formula, symmetry, functional, computed electronic band gap [eV]
AuBa2LiSb2, "Pmmn, no. 59", r2SCAN+rVV10, 0.48